Calculated properties

Compound; Space group; Method; Density of states at the Fermi level [per eV per atom]
Mg-Ir-Cu compound Mg3IrCu2; P-3m1; DFT (r2SCAN); 0.28
lithium plutonium fluoride LiPu4F10; P-1; r²SCAN+U; 0.75
Ca-Mg-Ga compound CaMgGa2; P4/mmm; DFT (r2SCAN); 0.27
molybdenum selenide Mo15Se19; P6_3/m; DFT (r2SCAN); 0.50
Sr-Pt-Zn compound Sr3Pt3Zn8; Immm; DFT (r2SCAN); 0.41
lanthanum rhodium bismuth antimonide La2Rh4Bi3Sb; P-4m2; DFT (r2SCAN); 0.56
Sc-Ni-In compound ScNiIn5; P4/mmm; DFT (r2SCAN); 0.44
La8P3OS4; R-3m; r²SCAN+rVV10; 0.37
C15 ThIr2; -; DFT (r2SCAN); 1.04
barium platinum phosphide BaPt2P2; P4/nmm; DFT (r2SCAN); 0.51
cobalt aluminum oxide Co3AlO6; C2/m; r²SCAN+U; 0.13
Y-Cu compound YCu5; F-43m; DFT (r2SCAN); 0.57
Sc6Sb2Te3Se; C2/m; DFT (r2SCAN); 0.48
Cu-Ag-Au-Al compound Cu2AgAu2Al2; C2/m; DFT (r2SCAN); 0.24
tantalum niobium molybdenum boride TaNbMo2B4; Amm2; DFT (r2SCAN); 0.39
Sr2Cu4AgSb3; P-4m2; DFT (r2SCAN); 0.26